Task: estimate the rev-vdW-DF2 result for the reaction cyclo[C(CHC)CH(O)CHCCHCH]* → cyclo[C(CHC)CH(O)CHCCCH]* + H* on Ru(10-11) (remark: not checked against measurements).
Answer: reaction energy E$_{rxn}$, non-interacting separate adsorbates 0.00 eV